HSE06 hybrid DFT run on theta-Al2O3 (C2/m), S migration by the vacancy mechanism, path: the lowest for long-range travel along one line, on O's site, paired with a vacancy of O, charge 0 (remark: not checked against measurements) finished: lowest principal value of the elastic dipole difference, saddle point minus orientation-averaged ground state (positive = expansive) = 0.1 eV, intermediate principal value of the saddle-point elastic dipole tensor relative to the orientation-averaged ground state (positive = expansive) = 6.0 eV, largest principal value of the saddle-point elastic dipole tensor relative to the orientationally averaged ground-state dipole tensor (positive for lattice expansion) = 15.3 eV
HSE06 hybrid DFT run on zinc-blende GaAs (F-43m), Se migration by the vacancy mechanism, path: the lowest for long-range travel, on As's site, paired with a vacancy of As, charge -2 (remark: a rival form or path lies close; the same calculation in r2SCAN missed its lab check) finished: lowest principal value of the elastic dipole difference, saddle point minus orientation-averaged ground state (positive = expansive) = -21.5 eV, intermediate principal value of the saddle-point elastic dipole tensor relative to the orientation-averaged ground state (positive = expansive) = 0.7 eV, largest principal value of the saddle-point elastic dipole tensor relative to the orientationally averaged ground-state dipole tensor (positive for lattice expansion) = 5.9 eV
DFT (PBEsol) run on rutile germania (P42/mnm, #136), V_Ge-mediated Ta_Ge diffusion, path: the lowest for long-range travel along one line, charge -3 (remark: not checked against measurements) finished: lowest principal value of the elastic dipole difference, saddle point minus orientation-averaged ground state (positive = expansive) = 1.9 eV, intermediate principal value of the saddle-point elastic dipole tensor relative to the orientation-averaged ground state (positive = expansive) = 13.3 eV, largest principal value of the saddle-point elastic dipole tensor relative to the orientationally averaged ground-state dipole tensor (positive for lattice expansion) = 15.1 eV
HSE06 hybrid DFT run on zinc-blende boron arsenide, migration of the Br interstitial, path: the lowest for long-range travel, charge +1 (remark: an unconfirmed saddle; not checked against measurements) finished: lowest principal value of the elastic dipole difference, saddle point minus orientation-averaged ground state (positive = expansive) = -7.1 eV, intermediate principal value of the saddle-point elastic dipole tensor relative to the orientation-averaged ground state (positive = expansive) = -6.3 eV, largest principal value of the saddle-point elastic dipole tensor relative to the orientationally averaged ground-state dipole tensor (positive for lattice expansion) = 16.1 eV
DFT (PBEsol) run on zircon (ZrSiO4), migration of the Pd interstitial, path: the lowest for long-range travel along one line, charge 0 (remark: a rival form or path lies close; not checked against measurements) finished: lowest principal value of the elastic dipole difference, saddle point minus orientation-averaged ground state (positive = expansive) = -2.8 eV, intermediate principal value of the saddle-point elastic dipole tensor relative to the orientation-averaged ground state (positive = expansive) = -1.2 eV, largest principal value of the saddle-point elastic dipole tensor relative to the orientationally averaged ground-state dipole tensor (positive for lattice expansion) = 2.4 eV
r2SCAN meta-GGA run on MgO (magnesia), migration of the Au interstitial, path: the lowest for long-range travel, charge +1 (remark: not checked against measurements) finished: lowest principal value of the elastic dipole difference, saddle point minus orientation-averaged ground state (positive = expansive) = -3.0 eV, intermediate principal value of the saddle-point elastic dipole tensor relative to the orientation-averaged ground state (positive = expansive) = 1.0 eV, largest principal value of the saddle-point elastic dipole tensor relative to the orientationally averaged ground-state dipole tensor (positive for lattice expansion) = 3.4 eV
HSE06 hybrid DFT run on CaF2 (calcium fluoride) (Fm-3m, #225), migration of the Al interstitial, path: the lowest for long-range travel, charge +1 (remark: a rival form or path lies close; not checked against measurements) finished: lowest principal value of the elastic dipole difference, saddle point minus orientation-averaged ground state (positive = expansive) = -3.2 eV, intermediate principal value of the saddle-point elastic dipole tensor relative to the orientation-averaged ground state (positive = expansive) = -2.9 eV, largest principal value of the saddle-point elastic dipole tensor relative to the orientationally averaged ground-state dipole tensor (positive for lattice expansion) = 11.1 eV